Computed values

Ag1 Mg1 O3 S1 V1 [P1, triclinic] by r2SCAN => electron effective mass m* 2.60 m_0
Cs2 I2 K2 O1 [I4/mmm, tetragonal] by WC => electron effective mass m* 0.34 m_0
Br1 Cl1 O2 Pb2 Zn1 [Cm, monoclinic] by vdW-DF3-opt2 => electron effective mass m* 0.45 m_0
Ag1 Cl4 Li3 [I-42m, tetragonal] by PBEsol+D3(BJ) => electron effective mass m* 0.47 m_0
Hg3 Mg3 S4 Se2 [Cm, monoclinic] by PBEsol => electron effective mass m* 0.12 m_0
Au1 Br1 Cs2 [R-3m, rhombohedral] by vdW-DF2 => electron effective mass m* 0.41 m_0
CsMgAuSe2 [Cmme] by PBEsol => electron effective mass m* 0.37 m_0
Ga1 In1 S1 Te2 [Cm, monoclinic] by BEEF-vdW (remark: doubtful: the gap is so narrow that the bands may be inverted) => electron effective mass m* 0.13 m_0
ordered Rb0.5K0.5NaSe0.5S0.5 [Imm2, orthorhombic] by r2SCAN+D4 => electron effective mass m* 0.29 m_0
Ga2AlAs3 [C222] by TASK => electron effective mass m* 0.17 m_0
Li2TlAsS4 [I-42m] by r2SCAN => electron effective mass m* 0.99 m_0
Ba1 Br3 Cs1 [Pnma, orthorhombic] by optPBE-vdW => electron effective mass m* 0.36 m_0